Calculations on LaPd2B2C [I4/mmm] with DFT-r2SCAN yield a magnetic moment per atom of 0.00 μB/atom.
Calculations on B2 ZrPd [Pm-3m] with DFT (LDA) yield a magnetic moment per atom of 0.00 μB/atom.
With DFT-PBEsol, we obtain for cubic ordered Hf0.25Ti0.75C [Pm-3m, #221] a magnetic moment per atom of 0.00 μB/atom.
Calculations on Ca5Si2N6 [C2/c] with DFT-HSE06 yield a magnetic moment per atom of 0.00 μB/atom.
Calculations on ThMo2Ge2C [P4/mbm] with r²SCAN+rVV10 yield a magnetic moment per atom of 0.00 μB/atom.
With r²SCAN+rVV10, we obtain for monoclinic Ga4K2O7 [P21/c, #14] a magnetic moment per atom of 0.00 μB/atom.
With r²SCAN+rVV10, we obtain for monoclinic AuSeTe [P2/c, #13] a magnetic moment per atom of 0.00 μB/atom.
With DFT-r2SCAN, we obtain for hexagonal GdO3Sc [P63cm, #185] (remark: the magnetic order is undecided) a magnetic moment per atom of 0.47 μB/atom.
Calculations on tetragonal GeInPt2Sr [P4/nmm, #129] with DFT-r2SCAN yield a magnetic moment per atom of 0.00 μB/atom.
Calculations on orthorhombic Hf15N8Sb [Imm2, #44] with DFT-r2SCAN yield a magnetic moment per atom of 0.00 μB/atom.
With r²SCAN+rVV10, we obtain for tetragonal BiHg2La [P4/mmm, #123] a magnetic moment per atom of 0.00 μB/atom.
Calculations on orthorhombic CaO3Sn2 [Pnma, #62] with r²SCAN+rVV10 yield a magnetic moment per atom of 0.00 μB/atom.
With DFT-r2SCAN, we obtain for rhombohedral AlCFe3 [R-3m, #166] a magnetic moment per atom of 0.00 μB/atom.
With r²SCAN+rVV10, we obtain for hexagonal C2GaZr4 [P63/mmc, #194] a magnetic moment per atom of 0.00 μB/atom.
Calculations on Sc32MnSb31 [Im-3m] with DFT-r2SCAN yield a magnetic moment per atom of 0.24 μB/atom.
Calculations on monoclinic Bi2Ga4S9 [P21/m, #11] with r²SCAN+rVV10 yield a magnetic moment per atom of 0.00 μB/atom.